Compound, Symmetry, Case, Theory, Remark, Result
AlRu₇, Fm3̄m, shear strain of +2.25% between the [110] and [001] directions, GFN1-xTB (tight binding), -, energy relative to the unstrained cell 3.642 meV/atom; shear stress 3.845 GPa
GaAlN2, Cm, +1.5% biaxial strain in the (100) plane, MACE-MPA-0 (machine-learned potential), -, "energy relative to the unstrained cell 6.259 meV/atom; mean in-plane stress, positive in tension 5.865 GPa"
BaSrAg2Au2Sn2Se8, P2, -1% biaxial strain in the (001) plane, PBEsol, -, "energy relative to the unstrained cell 0.561 meV/atom; mean in-plane stress, positive in tension -0.325 GPa"
L12 Co₃Nb, Pm3̄m, [001] axis strained uniaxially by +1.6%, PET-MAD-S 1.6 (machine-learned potential), -, "energy relative to the unstrained cell 2.552 meV/atom; uniaxial stress, positive in tension 4.409 GPa"
Cu₈Ga, I4/mmm, [001] axis strained uniaxially by +2%, GFN1-xTB (tight binding), -, "energy relative to the unstrained cell 0.553 meV/atom; uniaxial stress, positive in tension 0.807 GPa"
GaIn₅P₄Sb₂, Pmm2, "(010)-plane biaxial strain: +1.6%, cell clamped out of plane", r2SCAN, -, "energy relative to the unstrained cell 5.979 meV/atom; mean in-plane stress, positive in tension 2.078 GPa"
Co₃Ni₇, Amm2, "uniaxial ε_[100] = +2%, ε⊥ = 0", EAM (force field), -, "energy relative to the unstrained cell 5.209 meV/atom; uniaxial stress, positive in tension 7.613 GPa"
Ba₂F₂O₂Pt, I4/mmm, under biaxial strain of -3.6% in the (110) plane, r2SCAN, doubtful, energy relative to the unstrained cell 22.93 meV/atom
Pt₆SbZn, P4/mmm, "(001)-plane biaxial strain: +2.4%, cell clamped out of plane", PET-OMat-S (machine-learned potential), -, "energy relative to the unstrained cell 21.75 meV/atom; mean in-plane stress, positive in tension 8.514 GPa"
N₂TiV, R3̄m, under biaxial strain of -2.25% in the (0001) plane, PET-OMat-S (machine-learned potential), -, "energy relative to the unstrained cell 14.08 meV/atom; mean in-plane stress, positive in tension -11.01 GPa"
Mo₂Ta₂W₃, R3̄m, under biaxial strain of -2% in the (0001) plane, EAM (force field), -, "energy relative to the unstrained cell 18.83 meV/atom; mean in-plane stress, positive in tension -9.316 GPa"
SrPd2AsP3, Imm2, +0.8% biaxial strain in the (010) plane, HSE06, -, "energy relative to the unstrained cell 1.589 meV/atom; mean in-plane stress, positive in tension 1.545 GPa"